Task: estimate the GGA-PBEsol result for In3Ga5P8 (Pm).
Answer: directional harmonic mean hole mass ⟨1/mh*⟩⁻¹ 0.218 m_0

Task: estimate the r²SCAN result for InB3N2As2 (Pmm2) (remark: doubtful).
Answer: electronic density of states near the Fermi level (within about 0.2 eV) 0.024 states/eV per atom

Q: What does HSE give for anatase TiO2 (+2% uniaxial strain along [001])?
A: The theoretical bandgap is 3.72 eV.
In experiments on unstrained TiO2 (anatase, I41/amd), the band gap is 3.2 eV.

Task: estimate the PET-MAD-S 1.6+D3(BJ) (machine-learned potential) result for CdZnSeTe (Pm) (-1% biaxial strain in the (001) plane).
Answer: strain energy Es 1.339 meV per atom and average in-plane stress (tensile positive) -0.771 GPa